At the PBEsol level, TiCoAl (P-62m) shows a cell volume per atom of 13 A^3/atom.